At the r2SCAN meta-GGA level, MnGe$_2$ [I4/mcm] shows a ρλ along the worst axis of 14.5 ×10⁻¹⁶ Ω m². At the r2SCAN+rVV10 level, GaBi [Fmmm] shows a ρλ along the worst axis of 13.4 ×10⁻¹⁶ Ω m². At the r2SCAN meta-GGA level, Ta$_2$CoAs [Amm2] shows a ρλ along the worst axis of 28.9 ×10⁻¹⁶ Ω m². According to r2SCAN meta-GGA, Sr$_2$Rh$_3$PdSb$_4$ [P$\bar{4}$m2] has a ρλ along the worst axis of 39.2 ×10⁻¹⁶ Ω m². At the r2SCAN meta-GGA level, La$_2$Mg$_2$Ag$_9$In [C222] shows a ρλ along the worst axis of 19.8 ×10⁻¹⁶ Ω m². According to r2SCAN meta-GGA, ZrMnGa [Amm2] has a ρλ along the worst axis of 48.7 ×10⁻¹⁶ Ω m². At the r2SCAN meta-GGA level, Y$_5$NiPb$_3$ [P6$_3$/mcm] shows a ρλ along the worst axis of 40.6 ×10⁻¹⁶ Ω m². According to r2SCAN meta-GGA, Lu$_2$PtSi [Amm2] has a ρλ along the worst axis of 39.4 ×10⁻¹⁶ Ω m². According to r2SCAN meta-GGA, Mn3Cr3Se8 [R-3m] has a ρλ along the worst axis of 173 ×10⁻¹⁶ Ω m² and a current spin polarization of 100 %. At the r2SCAN meta-GGA level, Ca$_2$YSnN [P4/mmm] shows a ρλ along the worst axis of 290 ×10⁻¹⁶ Ω m². According to r2SCAN meta-GGA, Ba2InGa3 [Fmmm] has a ρλ along the worst axis of 75.6 ×10⁻¹⁶ Ω m². At the r2SCAN meta-GGA level, Ti$_4$AsPN$_2$ [P$\bar{6}$m2] shows a ρλ along the worst axis of 28.7 ×10⁻¹⁶ Ω m². According to r2SCAN meta-GGA, YMg$_3$Rh [P2$_1$/m] has a ρλ along the worst axis of 22.1 ×10⁻¹⁶ Ω m². According to r2SCAN+U, Mn$_2$CrO$_6$ [P$\bar{3}$1m] has a ρλ along the worst axis of 45.3 ×10⁻¹⁶ Ω m² and a current spin polarization of 100 %. At the r2SCAN meta-GGA level, Y$_4$IrGe$_3$ [Pmm2] shows a ρλ along the worst axis of 59.0 ×10⁻¹⁶ Ω m². At the r2SCAN meta-GGA level, SrAg$_3$Al$_3$ [P2$_1$/m] shows a ρλ along the worst axis of 31.7 ×10⁻¹⁶ Ω m². According to r2SCAN meta-GGA, YCu$_{11}$Zn [C2/m] has a ρλ along the worst axis of 16.5 ×10⁻¹⁶ Ω m². According to r2SCAN meta-GGA, LaNiCuZn2 [Imm2] has a ρλ along the worst axis of 24.0 ×10⁻¹⁶ Ω m². According to r2SCAN meta-GGA, ScAgAu$_3$ [Cm] has a ρλ along the worst axis of 18.2 ×10⁻¹⁶ Ω m². According to r2SCAN meta-GGA, Dy$_{11}$Ni$_4$In$_9$ [Cmmm] has a ρλ along the worst axis of 57.5 ×10⁻¹⁶ Ω m². According to r2SCAN meta-GGA, CaPd$_6$Bi$_6$ [Immm] has a ρλ along the worst axis of 18.3 ×10⁻¹⁶ Ω m². At the r2SCAN meta-GGA level, V$_{12}$Rh$_3$Pt [Pmmm] shows a ρλ along the worst axis of 14.3 ×10⁻¹⁶ Ω m². At the r2SCAN meta-GGA level, SrScRuO6 [P312] shows a ρλ along the worst axis of 306 ×10⁻¹⁶ Ω m² and a current spin polarization of 100 %. At the r2SCAN meta-GGA level, La5Zn4Ge [P4/mmm] shows a ρλ along the worst axis of 37.1 ×10⁻¹⁶ Ω m². According to r2SCAN meta-GGA, Sr2Cu9Al [Cmmm] has a ρλ along the worst axis of 18.3 ×10⁻¹⁶ Ω m². At the r2SCAN+rVV10 level, CaLaSb$_4$ [Cmmm] shows a ρλ along the worst axis of 170 ×10⁻¹⁶ Ω m². At the r2SCAN meta-GGA level, Mg$_3$Ga$_4$Al$_2$ [C2/m] shows a ρλ along the worst axis of 31.5 ×10⁻¹⁶ Ω m². At the r2SCAN meta-GGA level, Ca2Pt7ZnP3 [I-4m2] shows a ρλ along the worst axis of 104 ×10⁻¹⁶ Ω m². At the r2SCAN+U level, CaAgMnCl$_6$ [P$\bar{3}$1c] shows a ρλ along the worst axis of 111 ×10⁻¹⁶ Ω m² and a current spin polarization of 100 %. According to r2SCAN meta-GGA, Ca2Ag3Al [Fmmm] has a ρλ along the worst axis of 15.8 ×10⁻¹⁶ Ω m². At the r2SCAN meta-GGA level, Ag$_5$ZnIn [P4/mmm] shows a ρλ along the worst axis of 10.8 ×10⁻¹⁶ Ω m². According to r2SCAN+rVV10, SbAs$_2$ [C2/m] has a ρλ along the worst axis of 586 ×10⁻¹⁶ Ω m².